Computed values

r2SCAN meta-GGA predicts that Zn7Sr2Si (No. 115) has a L* value of 84, a CIELAB a* of -4, a b* coordinate in CIELAB colour space of 11 and a metric chroma C*ab of 12.

r²SCAN+rVV10 predicts that Sn2AsSe (No. 141) has a shortest Sn–As bond length of 2.85 Å and a shortest Sn–Se bond length of 2.90 Å.

r²SCAN+rVV10 gives ThCeLi2Te4 (No. 10) a resistivity × MFP, worst axis of 71.5 ×10⁻¹⁶ Ω m².

r²SCAN+rVV10 predicts that RuLiCsCl6 (No. 149) has a distance to the convex hull of 68 meV/atom, an atomisation energy per atom of 3.32 eV/atom and a theoretical density of 2.84 g/cc.